Simulation summary

Formula	Case	Theory	Remark	O 1s XPS binding energy shift (initial-state approximation) referenced to the mean of all O sites in the defect-free film [eV]	Initial-state contribution to the O 1s binding energy shift, referenced to the same atom with no defect present [eV]
low-density a-InGaZnO4 model with ρ = 4.75 g·cm⁻³	O atom (neighbours Ga at 1.86 Å (which has 4 O), Zn at 1.99 Å (4 O), In at 2.13 Å (5 O); 1.7 Å from the defect) at an O vacancy (charge +2; the missing O was bonded to 1 In, 1 Ga and 1 Zn; nearest metals Zn at 2.0 Å, In at 2.3 Å, Ga at 2.9 Å, Zn at 3.2 Å and Ga at 3.3 Å)	r²SCAN	not checked against measurements; a learned potential made the glass; without the cell's charged background, about 0.2 eV higher per unit of positive charge; with the core hole its sign may differ	0.58	0.77